Simulation summary

Formula	Symmetry	Case	Method	Remark	Result	experiment
In₂NaBr₃	C2/m	C2 chemical order, 50% hetero-pairs	GGA-PBEsol	doubtful: it relaxed to a cell whose proportions differ from the given one's by over 8%	longitudinal speed of sound in a polycrystal 2.583 km/s; transverse speed of sound in a polycrystal 1.276 km/s; elastic Debye temperature 135.0 K	-
K2TeCl4I2	I4/mmm	-	GGA-PBEsol	-	calculated band gap 1.6 eV	-
Ru3Rh2Co2	R-3m	-	MACE-MPA-0 (machine-learned potential)	-	shear modulus (Hill average) 143.7 GPa; Young's modulus (Hill average) 363.3 GPa; elastic constant C11 503.7 GPa; elastic constant C12 172.8 GPa; elastic constant C13 127.8 GPa; elastic constant C33 452.4 GPa	-
ZnS	P3m1	(101̄0) biaxial strain, ε = -1%	r²SCAN	-	mean electron effective mass 0.20 electron masses	unstrained ZnS (phase not stated): electron mass 0.28 m_e (300 K)
InMn₂W	P4/mmm	-	LDA	-	orbital moment of the most magnetic element 0.026 μB	-
Ni₂Ag₇	I4/mmm	-	PET-OMat-S (machine-learned potential)	-	shear modulus (Hill average) 27.73 GPa; Young's modulus (Hill average) 76.32 GPa; elastic constant C11 143.8 GPa; elastic constant C12 65.30 GPa; elastic constant C13 98.04 GPa; elastic constant C33 113.1 GPa	-
YCrFeCoC	Pmmm	-	PET-OMat-S (machine-learned potential)	-	shear modulus (Hill average) 71.38 GPa; Young's modulus (Hill average) 183.0 GPa; Poisson's ratio (Hill average) 0.282; longitudinal speed of sound in a polycrystal 5.770 km/s; transverse speed of sound in a polycrystal 3.181 km/s; elastic Debye temperature 453.6 K	-
CoSb₂O₆	P3̄1m	-	N12	-	formation energy -1.2 eV per atom	-
Hg₂SnMg₂S₅	R3m	at a pressure of 8 GPa	BEEF-vdW	-	volume 19 Å³ per atom	-
VNbZnO₆	Cm	+1% [100] uniaxial strain	r²SCAN	-	hole mass (harmonic mean over directions) 1.609 m_e; energy relative to the unstrained cell 0.411 meV/atom; uniaxial stress, positive in tension 1.320 GPa	-
Hg₃Mg₃Se₄Te₂	P3m1	-	GGA-PBEsol	-	formation energy -0.6 eV per atom	-
ZrTiGe2O8	I-4	+2.4% biaxial strain in the (001) plane	optB86b-vdW	doubtful	mean electron effective mass 7.49 electron masses	-
AlTi₂Si₂	Immm	-	r²SCAN	-	density of states within about 0.2 eV of the Fermi level 0.478 states/eV per atom; shear modulus (Hill average) 90.78 GPa; Young's modulus (Hill average) 225.1 GPa; Poisson's ratio (Hill average) 0.240; longitudinal speed of sound in a polycrystal 8.160 km/s; transverse speed of sound in a polycrystal 4.775 km/s	-
ordered Zr₀.₅Ti₁.₅Si	Fmm2	-	GGA-PBEsol	-	volume 16 Å³ per atom	-
ZnCdTe2	P-4m2	-1.5% uniaxial strain along [110]	r²SCAN	-	mean electron effective mass 0.10 electron masses	-
In4S4TeSe	Cm	-	PET-MAD-S 1.6+D3(BJ) (machine-learned potential)	-	bulk modulus 35 GPa	-